DFT results

GFN1-xTB (tight binding) run on ordered AlP₀.₅As₀.₂₅Sb₀.₂₅ (Pmm2, No. 25), under uniaxial strain of +2% in the [010] direction finished: elastic strain energy = 2.345 meV per atom, tension-positive uniaxial stress = 1.658 GPa
PBEsol run on Al₂Nb₃TiC₂ (P3m1, No. 156), -1.2% (0001) biaxial strain (remark: doubtful) finished: elastic strain energy = 4.679 meV per atom
SevenNet-l3i5+D3(BJ) (machine-learned potential) run on Ti₂LaKO₆ (Amm2, No. 38), shear strain of +1.2% between the [001] and [100] directions finished: elastic strain energy = 0.475 meV per atom, shearing stress (τ) = 1.100 GPa
MACE-MPA-0 (machine-learned potential) run on MoTiS₃ (P2₁/m, No. 11), -2.25% (001) biaxial strain finished: elastic strain energy = 10.01 meV per atom, avg. in-plane stress (+ = tension) = -4.292 GPa
GFN1-xTB (tight binding) run on C (R-3m, No. 166), +1.6% (0001) biaxial strain finished: elastic strain energy = 19.55 meV per atom, avg. in-plane stress (+ = tension) = 21.66 GPa
MACE-MPA-0 (machine-learned potential) run on HfTiN2 (P3m1), +1% uniaxial strain along [1-100] finished: elastic strain energy = 1.141 meV per atom, tension-positive uniaxial stress = 3.426 GPa
PBE run on α-Al₂S₃ (P6₁, No. 169), +2% (0001) biaxial strain finished: elastic strain energy = 2.916 meV per atom, avg. in-plane stress (+ = tension) = 1.018 GPa
rigid-ion Morse (force field) run on SnSiO4 (Cc), +2.4% uniaxial strain along [010] (remark: doubtful: it relaxed to a cell whose proportions differ from the given one's by over 8%) finished: elastic strain energy = 2.171 meV per atom, tension-positive uniaxial stress = 1.735 GPa